DFT results

crystal; space group; method; shear modulus [GPa]; tensile modulus [GPa]
cubic ordered CdTe0.25Se0.75; P-43m; r2SCAN+rVV10; 14; 39
Na6Hf2O7; P-1; r²SCAN; 55; 136
trigonal VBaTeO6; P-31c; r²SCAN; 41; 108
NaGaTe2; I-42d; r²SCAN; 7.2; 19.5
orthorhombic Ti2S; Pnnm; PBEsol; 95; 239
ErZnAsO; P4/nmm; r²SCAN; 40; 104
orthorhombic Rh2Mg; Pnma; r2SCAN+rVV10; 64; 170
PaSb2; P4/nmm; r2SCAN+rVV10; 46; 117
hexagonal Ni3YSi2; P6/mmm; r²SCAN; 84; 216
orthorhombic InAg3Ba4; Pmm2; r²SCAN; 10; 25
rhombohedral C5N4; R3c; r²SCAN; 4; 7
tetragonal RhFeLaSi2; I-4m2; r²SCAN; 68; 170